Q: What does DFT-HSE06 give for BaLaCuGaO5 in Cc, #9?
A: The theoretical band-gap energy is 2.87 eV.

Task: estimate the r2SCAN+U result for RbCoCrF6 in F-43m, #216.
Answer: formation enthalpy -2.82 eV per atom

Q: What does r2SCAN+U give for LiMn3O4 in Immm?
A: The formation enthalpy is -2.05 eV per atom.

Q: What does DFT-PBE give for Li2SrCa2 in P4_2/mnm, #136?
A: The mass per unit volume is 1.68 g cm⁻³, the E_hull (compound itself excluded from the hull) is 13 meV per atom, the crystal binding energy relative to isolated atoms is 1.73 eV per atom and the density of states at the Fermi energy is 0.79 per eV per atom.